crystal; case; theory; remark; result
a-HfO2 slab with 6.7 surface OH per nm²; "trimethylgallium adsorbed on a full inhibitor layer of aniline (bound by aniline + OH* → C6H6N* + H2O; 4.2 per nm²), 1.19 nm² periodic slab model"; r2SCAN+rVV10; one patch of a glass that a learned potential made; "nearest-neighbour distance from the molecule's Ga to inhibitor C 2.81 angstrom; elevation of the precursor's Ga above the highest non-hydrogen atom of the undisturbed layer -0.2 angstrom; adsorbate net charge from Bader analysis -0.04 e"
bare (111) face of copper; "reaction Al(iBu)3 → Al(iBu)2* + iBu* (Al(iBu)3 = triisobutylaluminium) at a full inhibitor layer of aniline (bound by aniline → C6H6N* + ½ H2; 5.4 per nm²), less one molecule per cell,, 1.48 nm² supercell, gas pressure 10 Pa"; transition-state theory on rev-vdW-DF2//r2SCAN+rVV10; "not checked against measurements; a surface atom is drawn up, over an unknown barrier; from a constrained structure, not a true saddle; with estimated vibrations"; log10 k_fwd (k_fwd in s⁻¹, adsorbed reactant) at 250 °C -8.2
O-terminated TiN(111) with 1 ML O on the sites of the next N layer and H on 1/3 of the O atoms; inhibitor layer of 3-hexyne (bound by hexyne + H* → C6H11*), 1.62 nm² periodic slab model; r2SCAN+rVV10; this method missed its lab check on layers' densities and losses; saturated surface coverage, with filling stopped when sites run out or the energy gain per further molecule is more than 0.5 eV below that of the first 3.1 molecules per nm²
bare (110) face of tungsten; "methoxo(methyl)bis(methylcyclopentadienyl)hafnium adsorbed on a full inhibitor layer of aniline (bound by aniline → C6H6N* + ½ H2; 2.7 per nm²), less one molecule per cell,, 1.48 nm² periodic slab model"; r2SCAN+rVV10; -; "nearest-neighbor distance from the molecule's H to surface W 2.62 angstrom; elevation of the precursor's Hf above the highest non-hydrogen atom of the undisturbed layer 2.7 angstrom; adsorbate net charge from Bader analysis -0.05 e"